Computed values

- the reaction MoCl4(g) + 4 Al(CH3)3(g) → Mo(s) + 4 Al(CH3)2Cl(g) + 2 C2H6(g): RPBE//rev-vdW-DF2 (remark: this method missed its lab check, putting depositions too far uphill) ΔE_el for the reaction -5.08 eV, Gibbs reaction energy at 200 °C, all gases at 1 bar each -5.15 eV, Gibbs reaction energy at 300 °C, all gases at 1 bar each -5.20 eV, Gibbs reaction energy at 400 °C, all gases at 1 bar each -5.24 eV